DFT results

| formula | case | functional | remark | uptake-rate ratio of chlorine-passivated silicon to SiO₂ at 150 °C (log10 scale) |
|---|---|---|---|---|
| Si(100)-(2×1) with Cl-Si-Si-Cl dimers versus OH-terminated amorphous SiO₂ (4.1 groups/nm²) | initial uptake of (1-ethyl-1,4-cyclohexadiene)(ethylbenzene)ruthenium with no inhibitor, P_prec = 10 Pa | transition-state theory on optB88-vdW//r2SCAN+rVV10 (no better than guessing on published processes) | r2SCAN+rVV10 missed its lab check on sticking probabilities; first steps on ideal surfaces, not a film's selectivity; one patch of a glass that a learned potential made; the reference surface relaxed to a lower form; the slab has a lower form; this approach missed its lab check on selectivity; uptake on Cl-terminated Si may be too low; uptake on SiO2 is rough | -16.7 |